Simulation summary

Within r²SCAN with independent particles and HSE06's gap, MgZnS2 (P-4m2) is found to have an Abbe's number of 21.8, a difference in optical absorption threshold between polarizations of 0.00 eV, an ε∞ (IPA) of 4.50, a maximum theoretical power conversion efficiency (PCE) of a solar absorber layer 500 nm thick of 0.2 % and an abs. coeff. (589 nm) of 0.00 per μm.